O-precovered Ru(0001) (0.25 ML, hcp sites, 2×2), F atom (bonded to Mo; one of 3 alike) of intact adsorbed MoF6, coverage 0.99 per nm² by PBEsol ΔSCF on r2SCAN+rVV10 geometries (remark: not checked against measurements; partly dissociated, with a bond stretched by over 18%) => ΔBE(F 1s) vs. F bonded to Mo in MoF6(g) (adsorbate-free surface work function Φ added) -4.43 eV
surface-hydroxylated (0001) α-Al2O3 (areal density of bridging OH = 15.3 nm⁻²), F atom (bonded to Ge; accepting an H bond from O; one of 4 alike) of intact adsorbed GeF4, coverage 0.73 per nm² by PBEsol ΔSCF on r2SCAN+rVV10 geometries (remark: not checked against measurements) => F 1s core-level shift (CLS) from the line of F bound to Ge in gas-phase GeF4 -3.85 eV